As measured, unstrained ZnO (P63mc) has a band gap of 3.4 eV (0 K).
Task: estimate the evGW0@r2SCAN result for BCT-ZnO (+0.8% uniaxial strain along [001]).
Answer: computed smallest direct gap 2.756 eV

Q: What does HSE06 hybrid DFT give for Li₂Ba₂BiAs [P-6m2, #187]?
A: The computed smallest direct gap is 1.185 eV.

Task: estimate the B1WC result for Be₃Zn₃S₅Se [P3m1, #156].
Answer: computed smallest direct gap 3.280 eV

Task: estimate the TASK result for InSbS₃ [C2/m, #12].
Answer: computed smallest direct gap 2.067 eV